[harmonic transition-state theory on r²SCAN+rVV10//rev-vdW-DF2] surface reaction HCHO(ads) → HCO(ads) + H(ads) on Cp-covered Ru(0001) (1.9 Cp nm⁻²), slab area 1.59 × 10⁻¹⁴ cm² per cell (remark: the same calculation in rev-vdW-DF2 missed its lab check on clean surfaces' barriers; any barrier to entering the layer is left out; may be too fast, as any rise to the separated fragments isn't counted; a reactant or product has no intact minimum): log10 γ (reaction probability per gas-phase collision with the surface, no blocking by the layer, 300 °C) = 0.0